DFT results

Calculations on polar orthorhombic (Pca21) HfO2 with Y on 12.5% of the cation sites and compensating vacancies on 3.12% of the O sites, with the dopants filling adjacent cation planes in turn, normal to the polar phase's b axis (relaxed lattice, Hf28Y4O62 simulation cell) with r2SCAN+rVV10 yield a mean Bader charge of Y of 2.24 e, a mean Bader charge of Hf of 2.72 e and a mean Bader charge of O of -1.37 e.
Calculations on the tetragonal polymorph of HfO2 (P42/nmc) with 3.12% of its cation sites taken by Y and 3.12% by P (stress-free, Hf30YPO64 SQS supercell, one configuration) with r2SCAN+rVV10 yield a mean Bader charge of Y of 2.26 e, a mean Bader charge of Hf of 2.74 e, a mean Bader charge of P of 3.87 e and a mean Bader charge of O of -1.38 e.